optB86b-vdW on r2SCAN geometries run on tantalum nitride (TaN) (space group P-6m2, No. 187), Fe in solid solution, rich limits set by the pure elements or spontaneous vacancies, ignoring other compounds (remark: the same calculation in r2SCAN missed its lab check; may not be converged with the cell's size; this route is in doubt) finished: equilibrium activation energy of diffusion by N vacancies, from its most stable site (Ta-rich) = 7.40 eV, equilibrium activation energy of diffusion by N vacancies, from its most stable site (N-rich) = 15.41 eV